Formula	Symmetry	Case	Method	Remark	E_form [eV]
Ba2Pd4AuSb3	#115	V_Pd⁰ defect (site 1 of 3), 30-atom supercell, referenced to the pure elements	PBEsol	-	1.12
CdHg5Te6	#156	Hg_Te⁰ defect (site 3 of 6), 36-atom supercell, referenced to the pure elements	r2SCAN+D3(BJ)-ATM+SOC	doubtful: it includes the strain energy of another functional's geometry	1.78